Simulation summary

crystal, symmetry, case, theory, remark, result
monoclinic MgMnF4(010), C2/c, 10.8 Å film, r²SCAN, -, magnetic moment 0.83 μB/atom
triclinic La8CuSn2(010), P-1, 19.3 Å film, HSE, -, density of states within about 0.2 eV of the Fermi level 0.730 states/eV per atom
rhombohedral CdInPS(11-20), R3m, 4.1 Å film, HSE, -, surface energy 0.43 J/m2
MoCrC2, P-3m1, "neutral C-on-Cr antisite (site 2 of 2), 32-atom cell", r²SCAN, -, density of states within about 0.4 eV of the Fermi level 0.467 states/eV per atom
orthorhombic InGa6P2As5, Imm2, "V_{Ga}⁰ (site 5 of 6), 28-atom cell", r²SCAN, -, mean outward shift of the defect site's first shell of neighbours -0.069 Å; largest shift of a host atom 0.119 Å
monoclinic ordered Ga0.25Al0.75N, P21, -, r²SCAN, -, lattice constant a 5.412 Å; lattice constant b 5.037 Å; lattice constant c 6.248 Å
trigonal GeBi2Sb2Te7, P-3m1, "Br_{Te} (next to 3 Sb), 1 in 21", TPSS, doubtful: it includes the strain energy of another functional's geometry, substitution energy 0.00 eV
BaCaHf2O6, Imm2, -, HSE, -, calculated widest gap near the Fermi level 5.697 eV; calculated gap between filled and empty levels 5.697 eV
MgHgSeTe, Pmm2, -, DD-r²SCANH, -, calculated widest gap near the Fermi level 1.514 eV; calculated gap between filled and empty levels 1.514 eV
Zr2Fe3Si, P63/mmc, "(10-10) surface, 8.5 Å film", HSE, doubtful: it includes the strain energy of another functional's geometry, surface energy 2.11 J/m2
tetragonal ordered Hf1.5Ti0.5Pd, P4mm, -, MACE-MPA-0 (machine-learned potential), -, bulk modulus 141 GPa
W2S3Se, Pc, -, PET-OMat-S+D3(BJ) (machine-learned potential), -, volume 18.2 Å³/atom